Calculated properties

compound	symmetry	theory	remark	mean distance from the Ga site to its first shell of neighbours [Å]
Ga8P3NAs4	#160	DFT-PBEsol	doubtful: the result may have an error that comes from the set-up or the analysis	2.310